Simulation summary

## reaction Ni(Me-amd)2* → Ni(Me-amd)* + Me-amd* on Ni(111), Me-amd: N,N'-dimethylacetamidinate
optB88-vdW//rev-vdW-DF2 results
remark: the same calculation in rev-vdW-DF2 missed its lab check; the barrier may be too low, as DFT didn't follow the whole path
reaction barrier measured from the adsorbed reactant: 0.85 eV
energy of the activated complex relative to the reactant in the gas phase: -2.52 eV